First-principles data

When Mg4Sc4ZnCu (Cmmm) is calculated with DFT-PBEsol (remark: doubtful: it relaxed to a cell whose proportions differ from the given one's by over 8%), the longitudinal sound velocity vl (polycrystalline) is 5.293 km/s, the polycrystalline transverse sound velocity is 2.916 km/s and the Debye temperature ΘD from the average sound velocity is 353.0 K.
We ran DFT (r2SCAN) on CdAg2SiTe4 (I-42m) and found that its mean atomic volume is 32 Å3/atom.